ZrNi₂As₂ in P-3m1 was studied in r2SCAN+rVV10, where its mean atomic volume equals 15.9 Å3/atom. Zn₂HfO₄ in Imma was studied in GGA-PBEsol, where its isotropic aggregate V_S equals 2.772 km/s and its elastic-constant Debye temperature T_D equals 408.5 K. Within r2SCAN+rVV10, ThCr2Si2-type BaRu2As2 in I4/mmm is found to have an electronic density of states near the Fermi level (within about 0.2 eV) of 0.341 states/eV per atom. CrHfAs₂ in P-3m1 was studied in GGA-PBEsol, where its elastic-constant Debye temperature T_D equals 358.7 K. Within r²SCAN, ordered Sc₀.₂₅Al₀.₇₅N in Amm2 (at p = 5 GPa) is found to have a lowest ω_opt(Γ) (< 0 if imaginary) of 176.4 cm-1, an isotropic average of the lattice thermal conductivity tensor at 300 K of 92.04 W/(m·K) and an average lattice thermal conductivity of the isotopically pure crystal at 300 K of 92.11 W/(m·K). Within SevenNet-l3i5 (machine-learned potential), MnZnP₂O₇ in C2 is found to have a B_0 of 114 GPa. Within WC+SOC, Au in Fm-3m is found to have an electronic density of states near the Fermi level (within about 0.4 eV) of 0.302 states/eV per atom. Within revTPSS, MgHgZn₂Te₄ in P3m1 (under biaxial strain of -3% in the (0001) plane, other dimensions fixed) is found to have a calculated electronic band gap of 0.74 eV. CsSnH₂Br in Cm was studied in HISS, where its calculated electronic band gap equals 2.70 eV. CoPtCu₁₀ in C2/m was studied in TM (remark: doubtful: it includes the strain energy of another functional's geometry), where its formation energy from the elements equals 0.01 eV/atom. Within GGA-PBEsol, TaMo₂CrN₂ in P4mm is found to have a net magnetization of 0.28 μB per atom. Sb₃AlAs₄ in P3m1 was studied in GGA-PBEsol (remark: without LO-TO splitting), where its highest Γ-point phonon frequency equals 390 cm-1.